With r2SCAN, we obtain for Mg3Au2Zn9 [Immm] an ε2^inter(3 eV) of 11 and an ε2^inter(5 eV) of 2.6.
With r²SCAN+rVV10, we obtain for PaHICl [R3m] an ε2^inter(0.5 eV) of 8.5, an ε2^inter(0.75 eV) of 9.4, an ε2^inter(1 eV) of 17, an ε2^inter(1.25 eV) of 4.9, an ε2^inter(1.5 eV) of 1.6 and an ε2^inter(2 eV) of 1.2.
With r2SCAN, we obtain for V2RuSi [Ama2] an ε2^inter(3 eV) of 24 and an ε2^inter(5 eV) of 10.
Calculations on Mg2Pt2Ge [C2/c] with r2SCAN yield an ε2^inter(3 eV) of 11 and an ε2^inter(5 eV) of 7.1.
Calculations on SrAu3Al3 [P21/m] with r2SCAN yield an ε2^inter(0.5 eV) of 86, an ε2^inter(0.75 eV) of 50, an ε2^inter(1 eV) of 32, an ε2^inter(1.25 eV) of 28, an ε2^inter(1.5 eV) of 20 and an ε2^inter(2 eV) of 12.
With r2SCAN, we obtain for YNiRh [Imma] an ε2^inter(3 eV) of 15 and an ε2^inter(5 eV) of 7.5.
Calculations on La3Ni2IrZn3 [P-62m] with r2SCAN yield an ε2^inter(0.5 eV) of 90, an ε2^inter(0.75 eV) of 54, an ε2^inter(1 eV) of 48, an ε2^inter(1.25 eV) of 35, an ε2^inter(1.5 eV) of 26 and an ε2^inter(2 eV) of 16.
With r2SCAN, we obtain for Y4SiSe2S [P2/m] an ε2^inter(0.5 eV) of 14, an ε2^inter(0.75 eV) of 9.4, an ε2^inter(1 eV) of 6.3, an ε2^inter(1.25 eV) of 4.6, an ε2^inter(1.5 eV) of 4.0 and an ε2^inter(2 eV) of 5.9.
Calculations on LaSc3 [Imm2] with r2SCAN yield an ε2^inter(0.5 eV) of 99, an ε2^inter(0.75 eV) of 65, an ε2^inter(1 eV) of 42, an ε2^inter(1.25 eV) of 35, an ε2^inter(1.5 eV) of 27 and an ε2^inter(2 eV) of 22.
Calculations on Mg3Hf2NbN6 [C2/m] with r2SCAN yield an ε2^inter(3 eV) of 6.7 and an ε2^inter(5 eV) of 4.5.
With r2SCAN, we obtain for SrMg2Zn3 [Cmcm] an ε2^inter(3 eV) of 7.3 and an ε2^inter(5 eV) of 2.8.
Calculations on TiNi5Zn2 [I4/mmm] with r2SCAN yield an ε2^inter(3 eV) of 15 and an ε2^inter(5 eV) of 6.6.
With r2SCAN, we obtain for FeRh4PdGa2 [P4/mmm] an ε2^inter(0.5 eV) of 17, an ε2^inter(0.75 eV) of 21, an ε2^inter(1 eV) of 33, an ε2^inter(1.25 eV) of 38, an ε2^inter(1.5 eV) of 37 and an ε2^inter(2 eV) of 28.
Calculations on MgCu2Ga [P63/mmc] with r2SCAN yield an ε2^inter(3 eV) of 10 and an ε2^inter(5 eV) of 5.1.
Calculations on BaAg2Al [P63/mmc] with r2SCAN yield an ε2^inter(3 eV) of 3.6 and an ε2^inter(5 eV) of 3.9.
Calculations on MnIrSi [P-62m] with r2SCAN yield an ε2^inter(0.5 eV) of 26, an ε2^inter(0.75 eV) of 28, an ε2^inter(1 eV) of 20, an ε2^inter(1.25 eV) of 26, an ε2^inter(1.5 eV) of 27 and an ε2^inter(2 eV) of 15.
With r2SCAN, we obtain for UCuAsN [P4/nmm] an ε2^inter(3 eV) of 10 and an ε2^inter(5 eV) of 9.9.
Calculations on BaCa2Au3 [Cmmm] with r2SCAN yield an ε2^inter(0.5 eV) of 39, an ε2^inter(0.75 eV) of 24, an ε2^inter(1 eV) of 19, an ε2^inter(1.25 eV) of 11, an ε2^inter(1.5 eV) of 6.4 and an ε2^inter(2 eV) of 4.4.
Calculations on La3Au4Al7 [C2/m] with r2SCAN yield an ε2^inter(0.5 eV) of 77, an ε2^inter(0.75 eV) of 56, an ε2^inter(1 eV) of 43, an ε2^inter(1.25 eV) of 35, an ε2^inter(1.5 eV) of 27 and an ε2^inter(2 eV) of 21.
Calculations on SrCa2LaS4 [P2/m] with r2SCAN yield an ε2^inter(0.5 eV) of 0.06, an ε2^inter(0.75 eV) of 0.22, an ε2^inter(1 eV) of 1.3, an ε2^inter(1.25 eV) of 0.67, an ε2^inter(1.5 eV) of 0.61 and an ε2^inter(2 eV) of 0.79.
Calculations on La3Al2Si4 [C2/m] with r2SCAN yield an ε2^inter(3 eV) of 18 and an ε2^inter(5 eV) of 8.9.
Calculations on Ti4Co3Ni [R-3m] with r2SCAN yield an ε2^inter(3 eV) of 25 and an ε2^inter(5 eV) of 9.8.
Calculations on Pt5Ag2Zn [I4/mmm] with r2SCAN yield an ε2^inter(3 eV) of 12 and an ε2^inter(5 eV) of 4.7.
Calculations on NiP4 [C2/m] with r2SCAN yield an ε2^inter(3 eV) of 10 and an ε2^inter(5 eV) of 11.
Calculations on Zn2Ga3Al [Cmmm] with r2SCAN yield an ε2^inter(3 eV) of 6.9 and an ε2^inter(5 eV) of 1.7.
With r2SCAN, we obtain for BaNiIn6 [P4/mmm] an ε2^inter(3 eV) of 15 and an ε2^inter(5 eV) of 4.3.
With r2SCAN, we obtain for Hf4RhN2 [Cmcm] an ε2^inter(0.5 eV) of 64, an ε2^inter(0.75 eV) of 42, an ε2^inter(1 eV) of 27, an ε2^inter(1.25 eV) of 22, an ε2^inter(1.5 eV) of 21 and an ε2^inter(2 eV) of 13.
Calculations on La2Al3Si4 [Cmce] with r2SCAN yield an ε2^inter(0.5 eV) of 47, an ε2^inter(0.75 eV) of 44, an ε2^inter(1 eV) of 44, an ε2^inter(1.25 eV) of 44, an ε2^inter(1.5 eV) of 40 and an ε2^inter(2 eV) of 34.
Calculations on VMnIr6 [P4/mmm] with r2SCAN yield an ε2^inter(3 eV) of 29 and an ε2^inter(5 eV) of 8.7.
With r2SCAN, we obtain for Ca2Pd4AuGa3 [P-4m2] an ε2^inter(3 eV) of 7.5 and an ε2^inter(5 eV) of 5.2.
Calculations on VNiAl2 [P4/mmm] with r2SCAN yield an ε2^inter(0.5 eV) of 24, an ε2^inter(0.75 eV) of 21, an ε2^inter(1 eV) of 28, an ε2^inter(1.25 eV) of 33, an ε2^inter(1.5 eV) of 37 and an ε2^inter(2 eV) of 27.
With r²SCAN+rVV10, we obtain for AgGa2Te4 [P-42m] an ε2^inter(0.5 eV) of 5.5, an ε2^inter(0.75 eV) of 2.8, an ε2^inter(1 eV) of 1.9, an ε2^inter(1.25 eV) of 2.6, an ε2^inter(1.5 eV) of 2.4 and an ε2^inter(2 eV) of 2.6.